Calculated properties

crystal, space group, theory, average volume per atom [Å3/atom]
In5 Mg1 Zr2, #55, r²SCAN, 21.8
Hf4 N1, #64, r²SCAN, 18.5
Ag1 Cd1 Cu1 Si1 Te4, #82, r²SCAN, 29.7
Ge2 N3 Na1, #36, r2SCAN+rVV10, 12.2